First-principles data

* Al6As5Sb (P-4m2), Te substituting for As (site 3 of 3), 1 in 20: DFT (PBEsol) substitution energy 1.01 eV
* Zr5Pb3P (P63/mcm), O substituting for P, 1 in 4: MS1 (remark: doubtful: it includes the strain energy of another functional's geometry) substitution energy -1.54 eV
* CoPt, thin (101̄0)-oriented layer, approximately 9 Å thick: HSE03 E_vac − EF 5.18 eV
* PbMn2Cl6 (P-31m), (10-11) surface, 12.4 Å film: HSE06 hybrid DFT ⟨dNN⟩ 2.515 Å, slab thickness between the outermost nuclei 11.51 Å, shortest nearest-neighbor distance 2.406 Å